DFT results

## KB4CN3 (Cmcm)
r2SCAN results
magnetic moment: 0.00 μ_B/atom

## CrB-type YSi (Cmcm)
r2SCAN results
magnetic moment: 0.00 μ_B/atom

## NaInTe2O8 (P2/c)
r2SCAN results
magnetic moment: 0.00 μ_B/atom

## Ca3PI3 (Pm-3m)
r2SCAN+rVV10 results
magnetic moment: 0.00 μ_B/atom

## La3Au4Ge4 (Immm)
PBEsol results
magnetic moment: 0.00 μ_B/atom

## NaBaP (P-62m)
r2SCAN+rVV10 results
magnetic moment: 0.00 μ_B/atom

## HfPd2Au (I4/mmm)
PBE results
magnetic moment: 0.00 μ_B/atom

## antifluorite K2O (Fm-3m)
r2SCAN results
magnetic moment: 0.00 μ_B/atom

## YNbN2Cl2 (I4mm)
r2SCAN+D4 results
magnetic moment: 0.00 μ_B/atom

## Y6Th2N7 (Fm-3m)
r2SCAN+rVV10 results
magnetic moment: 0.00 μ_B/atom

## Hf6CBr12 (R-3)
r2SCAN+rVV10 results
magnetic moment: 0.00 μ_B/atom

## Ni3Sb2Se2 (C2/m)
r2SCAN results
magnetic moment: 0.00 μ_B/atom

## ScHfSb (Cmcm)
r2SCAN+rVV10 results
magnetic moment: 0.00 μ_B/atom

## orthorhombic Ca2Si
r2SCAN results
magnetic moment: 0.00 μ_B/atom

## MgPoO3 (R-3)
r2SCAN results
magnetic moment: 0.00 μ_B/atom

## YScS3 (Pnma)
r2SCAN results
magnetic moment: 0.00 μ_B/atom

## LaBiUO6 (P3m1)
r2SCAN results
magnetic moment: 0.00 μ_B/atom

## Ca3Mg2Sb2Te2 (R-3m)
r2SCAN results
magnetic moment: 0.00 μ_B/atom

## NiSi2 (Pnnm)
r2SCAN results
magnetic moment: 0.00 μ_B/atom

## Tl3TaSe4 (I-43m)
r2SCAN+rVV10 results
magnetic moment: 0.00 μ_B/atom

## MgAl2Se4 (R-3m)
r2SCAN+rVV10 results
magnetic moment: 0.00 μ_B/atom

## Ag2CoO2 (P-3m1)
r2SCAN results
magnetic moment: 0.03 μ_B/atom

## LaSmThAl6 (P6mm)
PBEsol results
remark: 4f moments left out
magnetic moment: 0.00 μ_B/atom

## GdPt3 (P6_3/mmc)
r2SCAN results
magnetic moment: 0.00 μ_B/atom